the reaction of adsorbed cyclo[C(C(C)(CH3))CHCHC(CH)CHCH] with adsorbed O to adsorbed cyclo[C(C(C)(CH3))CHCHC(C)CHCH] and OH on Ru(10-11) was studied in harmonic transition-state theory on rev-vdW-DF2 (remark: this method missed its lab check on barriers), where its log10 of the forward rate constant in site⁻¹ s⁻¹ at 200 °C and unit coverages equals 0.8, its log10 of the forward rate constant in site⁻¹ s⁻¹ at 300 °C and unit coverages equals 2.9, its log10 of the forward rate constant in site⁻¹ s⁻¹ at 400 °C and unit coverages equals 4.4 and its log10 of the site-normalized backward rate constant in s⁻¹ at unit coverages, 300 °C equals 5.3.

the gas-phase reaction AlF3 + H2O → AlF2(OH) + HF was studied in transition-state theory on r2SCAN-D4//PBE0-D3(BJ) (remark: not checked against measurements; the saddle lies below the separated products; the barrier from the reactants' complex may be much higher), where its log10 of the rate per molecule in s⁻¹ at a co-reactant partial pressure of 100 Pa and 200 °C equals 2.3, its log10 of the rate per molecule in s⁻¹ at a co-reactant partial pressure of 100 Pa and 300 °C equals 2.5 and its log10 of the rate per molecule in s⁻¹ at a co-reactant partial pressure of 100 Pa and 400 °C equals 2.7.

gaseous B(NMe2)2⁺ (singlet, cation of: bis(dimethylamido)boron) was studied in ωB97X-D3(BJ), where its central atom–ligand distance d(B–N) equals 1.331 angstrom and its angle N-B-N equals 180 °.

The reaction [C6H13S]* + Ru(tmm)(CO)3 → [C6H13S]Ru(tmm)(CO)2* + CO (Ru(tmm)(CO)3 = tricarbonyl(trimethylenemethane)ruthenium) at a full inhibitor layer of hexanethiol (bound by HexSH → C6H13S* + ½ H2; 6.1 per nm²) on bare Cu(111) (1.48 nm² cell, gas at 10 Pa) was studied in transition-state theory on rev-vdW-DF2//r2SCAN+rVV10 (remark: not checked against measurements; a structure isn't fully relaxed; from a constrained structure, not a true saddle; its electronic state is in doubt; with estimated vibrations), where its log10 of the first-order rate constant for reaction of the adsorbed species, in s⁻¹, at 250 °C equals -78.7.

Within HSE06 on r2SCAN+rVV10 geometries, non-polar orthorhombic (Pbcn) Hf0.5Zr0.5O2 with Ta on 6.25% of the cation sites and N on 3.12% of the anion sites (stress-free, one quasi-random Hf15Zr15Ta2O62N2 cell) (remark: not checked against measurements) is found to have a calculated bandgap energy (counting any defect levels) of 5.15 eV.

oxygen-vacancy–nitrogen complex near the interface of an amorphous HfO2 film on amorphous In2O3 (1.0 Å into the amorphous HfO2 from interface 1) was studied in DFT-HSE06 (remark: one site in one model; this method missed its lab check), where its a_iso (14N, atom with the most spin, q = +3) equals 19.1 MHz.

Within DFT-HSE06, tetragonal (P42/nmc) Hf0.25Zr0.75O2 doped with 3.12 at.% Ce (cation basis) (stress-free, one quasi-random Zr24Hf7CeO64 cell) (remark: not checked against measurements) is found to have a minimum pseudocubic lattice parameter of 5.081 angstrom, an intermediate pseudocubic lattice constant of 5.082 angstrom and a max(a_pc, b_pc, c_pc) of 5.207 angstrom.

Within r2SCAN on r2SCAN+rVV10 geometries, the adsorbed product of the step N-H* + HfCl4 → N-HfCl3* + HCl on NH2/NH-terminated a-Si3N4 (4.3 NH2 nm⁻², 4.3 NH nm⁻²) (coverage 0.86 per nm²) (remark: one small patch, and a learned potential made the glass; the surface is metastable, as it has a lower form; the product may have lower forms) is found to have a ΔVL on adsorption with respect to the adsorbate-free substrate of 1.38 eV.